Calculated properties

formula; symmetry; functional; result
Fe3Rh4In; Pmmm, orthorhombic; PBEsol; "lattice constant a 3.037 Å; lattice constant b 4.275 Å; lattice constant c 8.532 Å; density 10.40 g/cm³; mean distance to the nearest neighbour 2.564 Å"
CsInBrF2; Imm2, orthorhombic; PBE; volume 28.3 Å³ per atom